Computed values

crystal; case; method; remark; quadrupole interaction constant C_Q of the ⁷¹Ga nucleus [MHz]; asymmetry parameter of the nuclear quadrupole interaction
InGaZnO4 in a low-density amorphous state at 5.53 g/cm³; "Ga atom (bonded to 5 O; 3.67 Å from the defect) at interstitial H (charge -1; as H on metal; nearest metals In at 1.9 Å, In at 2.0 Å, Zn at 2.2 Å, Ga at 3.2 Å and Zn at 3.3 Å)"; DFT (r2SCAN); "such values missed their lab check; a learned potential made the glass; usually not the lowest form at this charge"; -23.0; 0.39